Computed values

| formula | space group | system | functional | surface energy [J/m2] |
|---|---|---|---|---|
| VFeAs2 | P21/m | (210) surface | r²SCAN | 1.13 |